crystal & system & theory & remark & C_Q (e²qQ/h) of ¹¹⁵In [MHz] & η (EFG) \\
\hline
amorphous InGaZnO4 with a low mass density of 4.75 g cm⁻³ & In atom (with a share of the trapped electrons; neighbours O at 2.15, 2.27 and 2.28 Å; nearest metal In at 3.06 Å; 2.64 Å from the defect) at interstitial H (charge -1; as a hydroxyl; nearest metals Ga at 2.3 Å, Zn at 2.4 Å, In at 2.6 Å, Zn at 2.9 Å and In at 3.0 Å) & DFT-r2SCAN & such values missed their lab check, which had only other elements; a learned potential made the glass; metals trap two of the electrons, and in HSE06 such forms are almost never as stable as charge +1 & -286 & 0.35 \\